## amorphous phase of In-Ga-Zn-O with 5:1:3 cation stoichiometry, Zn atom (bonded to 4 O; 1.76 Å from the defect) at an O vacancy (charge +2; the missing O was bonded to 2 In and 2 Zn; nearest metals Zn at 1.8 Å, Zn at 2.0 Å, In at 2.4 Å, In at 2.4 Å and Ga at 3.1 Å)
r²SCAN results
remark: not checked against measurements; a learned potential made the glass; includes a lasting rearrangement of the glass; without the cell's charged background, about 0.2 eV higher per unit of positive charge; with the core hole its sign may differ
ΔE_B(Zn 1s, initial state) with respect to the pristine-film Zn average: 0.32 eV
initial-state contribution to the Zn 1s binding energy shift, referenced to the same atom with no defect present: 0.05 eV

## molybdenum monocarbide (P-6m2, hexagonal), Mg diffusion by exchange with a vacancy, replacing molybdenum, with a molybdenum-site vacancy as its partner
PBEsol on r2SCAN geometries results
remark: the same calculation in r2SCAN missed its lab check
activation energy for diffusion with a frozen-in vacancy concentration: 2.48 eV

## Ru(0001), with a quarter layer of O in hcp hollows (2×2), band of the C-C stretch of CH bonded to two C and Ru (mixed with the bend of CH bonded to two C and Ru; skeletal bend at Ru bonded to two C and 9 Ru; the 4th highest in wavenumber of 4 such; one mode per cell) at the reacting site after the step RuCp2 → Ru(C5H5)* + C5H5*, lateral cell size 1.0 nm²
GGA-PBEsol results
remark: such values missed their lab check in r2SCAN+rVV10; the product may have lower forms
ω_harm: 991 cm^-1

## α-quartz germania, B_Ge defect, N↑ − N↓ equivalent to 2 μB at q = +1 and 1 μB at q = 0, higher-lying local minimum at q = +1
HISS results
remark: the same atoms are lower as another defect; this method missed its lab check
(+/0) CTL above the VBM: 0.86 eV
(+/0) CTL below the CBM: 6.05 eV

## H-passivated 2×1 Si(100) surface with each dimer atom capped by a single H, one impact of a neutral 5 eV H atom, at normal incidence onto a 0 K slab, aimed 0.1 Å from the highest Si, flight line 0.58 Å from H (1.4 Å above the top) and 0.10 Å from Si (at the top), depth below the top host atom, heights above it negative
r2SCAN molecular dynamics results
remark: one trajectory, not a mean
projectile d_NN (t = 0.3 fs): 2.83 Å
projectile d_NN (t = 2.3 fs): 2.21 Å
projectile d_NN (t = 4.4 fs): 1.61 Å
projectile d_NN (t = 6.4 fs): 1.03 Å
projectile d_NN (t = 8.7 fs): 0.65 Å
projectile d_NN (t = 11.5 fs): 1.14 Å

## α-aluminum oxide, (Ga_Al–La_Al) defect complex, charge -1, spin 1/2, about C1 symmetry, nucleus: O with 2 Al at 1.79 to 1.90 Å, 1 Ga at 2.12 Å and 1 La at 2.13 Å, 2.12 Å from the atom with the most spin
r2SCAN on HSE06 geometries results
remark: this charge is never the stable one
eQV_zz/h at the ¹⁷O nucleus: 3.71 MHz
net spin within the atom's Voronoi cell: 0.044 electrons

## interstitial H near the interface of HfO2 on In-terminated InP(001), 1.3 Å into the InP from interface 2, the lower cation-terminated (001) face of InP against HfO2, bonded to 1 O at charge +1, bonded to 1 Hf + 1 In at charge -1
HSE06 results
remark: one site in one model; one charge is only metastable; its depth differs with its charge; this method missed its lab check; includes rebonding
configuration-coordinate difference ΔQ between the +1 and -1 charge states: 8.9 amu^½ Å

## F diffusion into the Co/Si-terminated CoSi₂(110) surface, F areal density 1.2 nm⁻², initial state: most stable surface site, final state: most stable subsurface site no deeper than 2.15 Å
rev-vdW-DF2 + harmonic transition-state theory results
remark: not checked against measurements
log₁₀(k/s⁻¹) at 200 °C: -32.7
log₁₀(k/s⁻¹) at 300 °C: -24.8
log₁₀(k/s⁻¹) at 400 °C: -19.3

## V_N–F complex near the Si₃N₄/polar GaN interface, 1.4 Å inside GaN from interface 1, Si₃N₄/GaN on the (0001) Ga face
HSE06 results
remark: one site in one model; not checked against measurements
fluorine binding energy (positive when bound, relative to the free atom) for a charge-conserving reaction at q = +2: 6.18 eV
fluorine binding energy (positive when bound, relative to the free atom) for a charge-conserving reaction at q = +1: 3.60 eV
fluorine binding energy (positive when bound, relative to the free atom) for a charge-conserving reaction at q = 0: 4.31 eV
binding energy relative to an isolated F atom (positive if bound) with the Fermi level at the valence band maximum of GaN: 5.65 eV
fluorine binding energy referenced to the isolated atom (Fermi energy at the center of the GaN bandgap, positive if favorable): 4.93 eV

## lone Ir adatom on 3% biaxially compressed Cu(110)
r2SCAN+rVV10 results
remark: not checked against measurements; the adatom is metastable, as it's lower once it enters or rearranges the surface; the adatom is partly embedded, or the surface buckles under it
E_a for exchange with a surface atom: 0.119 eV

## F-covered AlN(0001) (3 F per 4 topmost Al), surface Al atom (bonded to 3 N, and to Cl of the adsorbate; 1.7 Å below the adsorbate-free surface's top heavy atom) beside intact adsorbed HCl, surface coverage 1.00 nm⁻²
r2SCAN+rVV10 results
remark: the slab has an unscreened polarization field; at best metastable, as a reacted form is lower; a bond of the surface opens
shortest Al-N bond distance: 1.88 Å
maximum bond distance r_max(Al–N): 1.89 Å
Al–Cl bond length to the adsorbate: 2.31 Å

## gold (Fm-3m, cubic), Si on Au's site at the coherent twin boundary on (111)
r2SCAN (VASP) results
relaxation volume at a bulk-like site far from the fault plane: -1.9 Å³

## initially bare ZrN(100), after replacing 1.2 N per nm² by 2 O each, lateral cell area of 0.84 nm²
r2SCAN+rVV10 results
remark: from a provisional projection
average Zr-N back-bond ICOHP before surface modification (bonds that stay intact, surface Zr that receives 1 added O): -3.51 eV
mean ICOHP of the intact Zr–N back bonds after modification, for surface Zr bonded to 1 added O: -3.74 eV

## product complex of the gas-phase ligand exchange Cu(iPr-amd) + SiH(CH3)3 → CuH + Si(CH3)3(N(C(CH3)(NCH(CH3)2))(CH(CH3)2)), singlet; iPr-amd: N,N'-diisopropylacetamidinate
ωB97X-D3(BJ) results
entropy change from the isolated reactants at 298 K and 1 bar: -187.8 J/(mol K)
sum of Hirshfeld atomic charges Σq over the fragment from reactant 1: 0.16 e

## Al₂O₃ (amorphous) between the (110) faces of two molybdenum electrodes, Al atom (bonded to 4 O at 1.75 to 1.82 Å; 3.1 Å into the amorphous Al2O3 from the electrode's outer plane) in a stack
PBEsol ΔSCF on r2SCAN geometries results
remark: atoms' shifts narrowly missed their lab check; one small model of the interface; the stack has a lower, rebuilt form; the oxide's binding energies are probably too high
Al 2p CEBE (zero at E_F, scale calibrated to one measured line): 75.29 eV

## cubic yttria, (Al_Y–Hᵢ) defect complex, charge +2, spin 1/2, on the Y site with 6 O at a mean 2.28 Å, about C1 symmetry, nucleus: O with 1 Al at 1.82 Å and 3 Y at 2.37 to 2.60 Å, 2.83 Å from the atom with the most spin
HSE06 results
Fermi contact hyperfine coupling a_iso of ¹⁷O: -7.41 MHz
¹⁷O dipolar hyperfine coupling T (A∥ = a_iso + 2T): -8.88 MHz
eQV_zz/h at the ¹⁷O nucleus: -2.46 MHz
asymmetry parameter η: 0.29
net spin within the atom's Voronoi cell: 0.050 electrons
spin-up minus spin-down s occupation in the atom's PAW sphere: 0.001 electrons